Calculated properties

- unsupported (110) nanosheet comprising 8 cationic layers of m-HfO2 (P21/c), each face losing 3 O per 38 Å² and gaining 2 F for every O lost: PBEsol on r2SCAN+rVV10 geometries (remark: not checked against measurements) surface formation energy (mean of both faces, relative to the crystal and free HF and H2O at 0 K) -0.62 J m⁻², formation energy relative to bulk monoclinic P21/c and gas-phase HF and H2O at 0 K -182.8 meV per cation, surface reaction energy for HF on the bare film, per O swapped for 2 F with H2O eliminated (negative if downhill) -1.693 eV, absolute electrostatic potential energy difference between the vacuum regions on either side of the slab 0.00 eV